amorphous In-Ga-Zn-O (In:Ga:Zn = 3:2:1), O atom (neighbours Ga at 1.82 Å (which has 4 O), In at 2.08 Å (6 O), In at 2.14 Å (6 O)), defect-free, quenched sample 1, 1 eV broadening, energy scale calibrated to ZnO's measured peak
functional: r2SCAN with half a core hole
remark: not checked against measurements; a learned potential made the glass
absolute height of the 1st of 4 peaks in the oxygen K-edge absorption spectrum: 0.84 Mb
σ_peak (O K-edge, 2nd of 4 peaks): 0.85 Mb
σ_peak (O K-edge XAS, peak 3 of 4): 1.02 Mb
maximum cross-section of the 4th of 4 peaks in the O K-edge absorption spectrum: 0.39 Mb

low-density a-InGaZnO₄ model with ρ = 5.53 g·cm⁻³, O atom (neighbours Ga at 1.84 Å (which has 5 O), Zn at 1.95 Å (4 O), Zn at 1.98 Å (4 O), Zn at 2.28 Å (4 O)), defect-free, quenched sample 5, rearranged to a lower form, 1 eV broadening, energy scale calibrated to ZnO's measured peak
functional: r2SCAN with half a core hole
remark: not checked against measurements; a learned potential made the glass
absolute height of the 1st of 2 peaks in the oxygen K-edge absorption spectrum: 1.11 Mb
σ_peak (O K-edge, 2nd of 2 peaks): 1.37 Mb

amorphous In-Ga-Zn oxide (In:Ga:Zn = 10:1:1), O atom (neighbours Ga at 1.83 Å (which has 4 O), In at 2.10 Å (5 O), In at 2.19 Å (6 O)), defect-free, quenched sample 7, 1 eV broadening, energy scale calibrated to ZnO's measured peak
functional: r2SCAN with half a core hole
remark: not checked against measurements; a learned potential made the glass
absolute height of the 1st of 2 peaks in the oxygen K-edge absorption spectrum: 1.19 Mb
σ_peak (O K-edge, 2nd of 2 peaks): 1.08 Mb

amorphous gallium-zinc oxide (5:1 Ga:Zn), O atom (neighbours Ga at 1.84 Å (which has 4 O), Zn at 2.04 Å (3 O), Zn at 2.06 Å (4 O), Zn at 2.10 Å (5 O); 2.65 Å from the defect) at an O vacancy (charge 0; the missing O was bonded to 1 Ga and 2 Zn; nearest metals Ga at 1.5 Å, Zn at 1.6 Å, Zn at 2.5 Å, Ga at 3.2 Å and Ga at 3.5 Å), 1 eV broadening, energy scale calibrated to ZnO's measured peak
functional: r2SCAN with half a core hole
remark: not checked against measurements; a learned potential made the glass
absolute height of the 1st of 4 peaks in the oxygen K-edge absorption spectrum: 1.18 Mb
σ_peak (O K-edge, 2nd of 4 peaks): 1.01 Mb
σ_peak (O K-edge XAS, peak 3 of 4): 0.83 Mb
maximum cross-section of the 4th of 4 peaks in the O K-edge absorption spectrum: 0.40 Mb

amorphous In-Ga-Zn oxide (In:Ga:Zn = 4:2:3), O atom (neighbours In at 2.06 Å (which has 5 O), In at 2.17 Å (6 O), Zn at 2.17 Å (5 O), In at 2.18 Å (6 O)), defect-free, quenched sample 6, 1 eV broadening, energy scale calibrated to ZnO's measured peak
functional: r2SCAN with a full core hole
remark: not checked against measurements; a learned potential made the glass
absolute height of the 1st of 3 peaks in the oxygen K-edge absorption spectrum: 1.10 Mb
σ_peak (O K-edge, 2nd of 3 peaks): 0.65 Mb
σ_peak (O K-edge XAS, peak 3 of 3): 0.64 Mb

amorphous In-Ga-Zn-O (In:Ga:Zn = 2:1:2), O atom (neighbours Ga at 1.86 Å (which has 4 O), In at 2.09 Å (4 O), In at 2.10 Å (6 O)), defect-free, quenched sample 7, 1 eV broadening, energy scale calibrated to ZnO's measured peak
functional: r2SCAN with half a core hole
remark: not checked against measurements; a learned potential made the glass
absolute height of the 1st of 2 peaks in the oxygen K-edge absorption spectrum: 0.99 Mb
σ_peak (O K-edge, 2nd of 2 peaks): 1.03 Mb

amorphous In-Zn oxide (In:Zn = 1:2), O atom (neighbours Zn at 2.04 Å (which has 4 O), Zn at 2.09 Å (4 O), In at 2.11 Å (5 O), In at 2.15 Å (6 O)), defect-free, quenched sample 3, 1 eV broadening, energy scale calibrated to ZnO's measured peak
functional: r2SCAN with half a core hole
remark: not checked against measurements; a learned potential made the glass
absolute height of the 1st of 3 peaks in the oxygen K-edge absorption spectrum: 1.39 Mb
σ_peak (O K-edge, 2nd of 3 peaks): 0.78 Mb
σ_peak (O K-edge XAS, peak 3 of 3): 0.58 Mb

amorphous Ga-Zn oxide (Ga:Zn = 1:5), O atom (neighbours Zn at 1.87 Å (which has 4 O), Ga at 1.87 Å (3 O), Zn at 1.91 Å (4 O); 2.42 Å from the defect) at an O vacancy (charge 0; the missing O was bonded to 1 Ga and 3 Zn; nearest metals Ga at 1.5 Å, Zn at 1.6 Å, Zn at 2.7 Å, Zn at 2.8 Å and Zn at 3.1 Å), 1 eV broadening, energy scale calibrated to ZnO's measured peak
functional: r2SCAN with a full core hole
remark: not checked against measurements; a learned potential made the glass
absolute height of the 1st of 2 peaks in the oxygen K-edge absorption spectrum: 0.99 Mb
σ_peak (O K-edge, 2nd of 2 peaks): 0.58 Mb

amorphous indium-gallium oxide (1:2 In:Ga), O atom (neighbours Ga at 1.84 Å (which has 4 O), Ga at 2.17 Å (5 O), In at 2.19 Å (7 O), In at 2.34 Å (5 O)), defect-free, quenched sample 4, rearranged to a lower form, 1 eV broadening, energy scale calibrated to ZnO's measured peak
functional: r2SCAN with a full core hole
remark: not checked against measurements; a learned potential made the glass
absolute height of the 1st of 2 peaks in the oxygen K-edge absorption spectrum: 1.15 Mb
σ_peak (O K-edge, 2nd of 2 peaks): 0.79 Mb

amorphous In-Zn oxide (In:Zn = 2:1), O atom (neighbours In at 2.07 Å (which has 5 O), In at 2.13 Å (5 O), In at 2.17 Å (5 O), In at 2.42 Å (6 O); 3.99 Å from the defect) at an O vacancy (charge +2; the missing O was bonded to 2 In and 1 Zn; nearest metals Zn at 1.5 Å, In at 2.1 Å, Zn at 2.7 Å, In at 2.9 Å and Zn at 3.1 Å), 1 eV broadening, energy scale calibrated to ZnO's measured peak
functional: r2SCAN with a full core hole
remark: not checked against measurements; a learned potential made the glass
absolute height of the 1st of 2 peaks in the oxygen K-edge absorption spectrum: 0.86 Mb
σ_peak (O K-edge, 2nd of 2 peaks): 1.01 Mb

amorphous In-Ga oxide (In:Ga = 1:5), O atom (of a hydroxyl; neighbours Ga at 2.00 Å (which has 5 O), In at 2.23 Å (6 O), Ga at 2.26 Å (6 O); H at 0.981 Å; 0.98 Å from the defect) at interstitial H (charge +1; as a hydroxyl; nearest metals Ga at 2.4 Å, Ga at 2.6 Å, Ga at 2.7 Å, In at 2.8 Å and In at 2.9 Å), 1 eV broadening, energy scale calibrated to ZnO's measured peak
functional: r2SCAN with half a core hole
remark: not checked against measurements; a learned potential made the glass
absolute height of the 1st of 2 peaks in the oxygen K-edge absorption spectrum: 0.84 Mb
σ_peak (O K-edge, 2nd of 2 peaks): 1.53 Mb

amorphous indium-zinc oxide (5:1 In:Zn), O atom (neighbours Zn at 1.86 Å (which has 4 O), Zn at 2.01 Å (5 O), In at 2.12 Å (5 O), In at 2.27 Å (5 O); 2.72 Å from the defect) at an O vacancy (charge 0; the missing O was bonded to 2 In and 2 Zn; nearest metals In at 1.6 Å, Zn at 1.9 Å, In at 2.2 Å, Zn at 2.7 Å and In at 3.8 Å), 1 eV broadening, energy scale calibrated to ZnO's measured peak
functional: r2SCAN with a full core hole
remark: not checked against measurements; a learned potential made the glass; it may ionize in a larger cell
absolute height of the 1st of 2 peaks in the oxygen K-edge absorption spectrum: 1.05 Mb
σ_peak (O K-edge, 2nd of 2 peaks): 0.65 Mb

amorphous Ga-Zn oxide (Ga:Zn = 2:1), O atom (neighbours Ga at 1.81 Å (which has 4 O), Ga at 1.87 Å (4 O), Ga at 1.92 Å (5 O)), defect-free, quenched sample 7, 1 eV broadening, energy scale calibrated to ZnO's measured peak
functional: r2SCAN with half a core hole
remark: not checked against measurements; a learned potential made the glass
absolute height of the 1st of 4 peaks in the oxygen K-edge absorption spectrum: 1.05 Mb
σ_peak (O K-edge, 2nd of 4 peaks): 1.05 Mb
σ_peak (O K-edge XAS, peak 3 of 4): 0.76 Mb
maximum cross-section of the 4th of 4 peaks in the O K-edge absorption spectrum: 0.76 Mb

amorphous In-Ga-Zn-O (In:Ga:Zn = 1:4:1), O atom (neighbours Ga at 1.84 Å (which has 4 O), Ga at 1.88 Å (5 O), Ga at 1.93 Å (5 O)), defect-free, quenched sample 8, 1 eV broadening, energy scale calibrated to ZnO's measured peak
functional: LAK with a full core hole on r2SCAN geometries
remark: not checked against measurements; a learned potential made the glass
absolute height of the 1st of 2 peaks in the oxygen K-edge absorption spectrum: 1.14 Mb
σ_peak (O K-edge, 2nd of 2 peaks): 0.77 Mb

amorphous In-Ga-Zn oxide (In:Ga:Zn = 5:1:6), O atom (neighbours In at 2.16 Å (which has 5 O), In at 2.16 Å (5 O), In at 2.26 Å (5 O), In at 2.27 Å (6 O); 2.71 Å from the defect) at an O vacancy (charge +2; the missing O was bonded to 3 In; nearest metals In at 2.1 Å, In at 2.3 Å, In at 2.4 Å, In at 3.0 Å and In at 3.2 Å), 1 eV broadening, energy scale calibrated to ZnO's measured peak
functional: r2SCAN with a full core hole
remark: not checked against measurements; a learned potential made the glass
absolute height of the 1st of 2 peaks in the oxygen K-edge absorption spectrum: 0.84 Mb
σ_peak (O K-edge, 2nd of 2 peaks): 1.06 Mb

amorphous In-Ga-Zn-O (In:Ga:Zn = 2:3:1), O atom (neighbours Ga at 1.84 Å (which has 4 O), Ga at 1.86 Å (5 O), Zn at 1.92 Å (5 O)), defect-free, quenched sample 2, 1 eV broadening, energy scale calibrated to ZnO's measured peak
functional: r2SCAN with a full core hole
remark: not checked against measurements; a learned potential made the glass
absolute height of the 1st of 3 peaks in the oxygen K-edge absorption spectrum: 0.98 Mb
σ_peak (O K-edge, 2nd of 3 peaks): 1.01 Mb
σ_peak (O K-edge XAS, peak 3 of 3): 0.92 Mb